formula & case & theory & Eckart tunneling factor at the highest transition state (100 °C) & Eckart tunneling factor at the highest transition state (200 °C) & Eckart tunneling factor at the highest transition state (300 °C) & Eckart tunneling factor at the highest transition state (400 °C) \\
\hline
gas-phase abstraction by an O atom from Ru(C4H6)(PhEt) giving Ru(cyclo[C(CH2CH2)CHCHCHCHCH])(CH2CHCHCH2) and OH & PhEt: ethylbenzene & ωB97M-V//ωB97X-D3(BJ) (ωB97X-V for some structures) & 1 & 1 & 1 & 1 \\
homogeneous gas reaction RuH2(PF3)4 + CH3 → RuH(PF3)4 + CH4 (abstraction route) & - & ωB97M-V//ωB97X-D3(BJ) & 1 & 1 & 1 & 1 \\
oxidative addition reaction IrCl(CO)3 + SiH2Cl2 → Ir(SiH2Cl)Cl2(CO)3 in the gas phase & - & ωB97M-V//ωB97X-D3(BJ) & 1 & 1 & 1 & 1 \\
gas-phase protolysis B(CH3)3 + CH3C(O)OH → B(CH3)2(OC(CH3)(O)) + CH4 & - & ωB97M-V//ωB97X-D3(BJ) & 2.7 & 1.8 & 1.5 & 1.3 \\